Computed values

## La2Sn2O7 (Fd-3m)
GGA-PBEsol results
hole mass (harmonic mean over directions): 1.066 m_e

## AgYF2I2 (R3m, #160)
PBE+D3(BJ) results
hole mass (harmonic mean over directions): 0.682 m_e

## cubic rubidium lead iodide
GGA-PBEsol results
hole mass (harmonic mean over directions): 0.146 m_e

## cesium silver bismuth chloride double perovskite, -2.4% biaxial strain in the (111) plane
GGA-PBE results
hole mass (harmonic mean over directions): 0.448 m_e
energy relative to the unstrained cell: 4.229 meV/atom
mean in-plane stress, positive in tension: -0.818 GPa

## In5ScN6 (P31m, #157), on the lattice of In5AlN6
GGA-PBEsol results
remark: doubtful
hole mass (harmonic mean over directions): 0.381 m_e

## YScTa2O8 (P2, #3)
LDA results
hole mass (harmonic mean over directions): 2.012 m_e

## TiSiC2 (R3m, #160)
rSCAN results
hole mass (harmonic mean over directions): 1.398 m_e

## InGaS2 (P6_3mc, #186)
r2SCAN+D3(BJ) results
hole mass (harmonic mean over directions): 0.401 m_e

## CdHgBeTe3 (P3m1), -1.5% uniaxial strain along [1-100]
GGA-PBE results
hole mass (harmonic mean over directions): 0.127 m_e
energy relative to the unstrained cell: 0.944 meV/atom
uniaxial stress, positive in tension: -0.617 GPa

## Ca2ZrSnO6 (R3m, #160)
GGA-PBEsol results
hole mass (harmonic mean over directions): 1.402 m_e

## Pb2HfZrO6 (R3m), at 6 GPa
RPBE results
hole mass (harmonic mean over directions): 0.778 m_e

## Cd2MgSeTe2 (P3m1, #156)
GGA-PBE results
hole mass (harmonic mean over directions): 0.215 m_e
shear modulus (Hill average): 13.82 GPa
Young's modulus (Hill average): 36.97 GPa
elastic constant C11: 59.71 GPa
elastic constant C12: 28.35 GPa

## BaPbTi2O6 (I4mm, #107)
LDA results
hole mass (harmonic mean over directions): 0.853 m_e

## CsRbSnBrI5 (Imm2, #44)
LAK results
remark: doubtful
hole mass (harmonic mean over directions): 0.885 m_e

## SnSiC2 (P-6m2, #187)
r²SCAN results
remark: doubtful
hole mass (harmonic mean over directions): 0.310 m_e

## In2GaAlO6 (P-6m2, #187), +0.8% uniaxial strain along [0001]
SCAN results
remark: doubtful
hole mass (harmonic mean over directions): 2.071 m_e

## W3MoS6Se2 (Imm2), +1% biaxial strain in the (010) plane
PBE+D3(BJ) results
hole mass (harmonic mean over directions): 0.676 m_e
energy relative to the unstrained cell: 2.898 meV/atom
mean in-plane stress, positive in tension: 2.681 GPa

## Y4Sc3InN8 (P2/m, #10), -1% uniaxial strain along [001]
GGA-PBEsol results
hole mass (harmonic mean over directions): 0.403 m_e
energy relative to the unstrained cell: 1.378 meV/atom
uniaxial stress, positive in tension: -3.272 GPa

## Li2TaSbO6 (R3)
AM05 results
hole mass (harmonic mean over directions): 1.910 m_e

## hafnium silicate (P-6m2, #187)
r²SCAN results
remark: doubtful
hole mass (harmonic mean over directions): 2.129 m_e

## BaSnGe3O9 (P-6c2)
SCAN results
hole mass (harmonic mean over directions): 4.445 m_e

## Rb2PbCdBr6 (P4/mmm)
GGA-PBEsol results
hole mass (harmonic mean over directions): 0.184 m_e

## Ba2TiSnO6 (P4/mmm, #123), +1.5% uniaxial strain along [110]
LAK results
remark: doubtful
hole mass (harmonic mean over directions): 1.327 m_e

## MgCdS2 (R3m, #160), +2% biaxial strain in the (0001) plane
RPBE results
hole mass (harmonic mean over directions): 0.484 m_e
energy relative to the unstrained cell: 5.675 meV/atom
mean in-plane stress, positive in tension: 1.755 GPa

## Au2BiAsO8 (C2, #5), +3% uniaxial strain along [100]
GGA-PBE results
remark: doubtful
hole mass (harmonic mean over directions): 4.180 m_e

## Cd3S2Se (Cm, #8)
LDA results
hole mass (harmonic mean over directions): 0.218 m_e

## lead hafnate (I4/m, #87)
r2SCAN+rVV10 results
hole mass (harmonic mean over directions): 1.153 m_e

## GaAlPSb (P3m1)
optB86b-vdW results
remark: doubtful: the gap is so narrow that the bands may be inverted
hole mass (harmonic mean over directions): 0.155 m_e

## cesium hexachlorotitanate (Fm-3m, #225)
GGA-PBEsol results
remark: doubtful
hole mass (harmonic mean over directions): 1.889 m_e

## orthorhombic zinc silicon nitride (Pna2_1, #33), -1.5% uniaxial strain along [010]
PBE+D3(BJ) results
remark: doubtful
hole mass (harmonic mean over directions): 1.226 m_e

## barium titanate (Amm2, #38)
WC results
remark: doubtful
hole mass (harmonic mean over directions): 1.347 m_e

## cadmium sulfide (P6_3mc, #186), +1% biaxial strain in the (10-10) plane
GGA-PBEsol results
hole mass (harmonic mean over directions): 0.284 m_e
energy relative to the unstrained cell: 1.046 meV/atom
mean in-plane stress, positive in tension: 0.811 GPa
experiment: unstrained CdS (phase not stated): hole mass = 0.8 m_e (weighted average)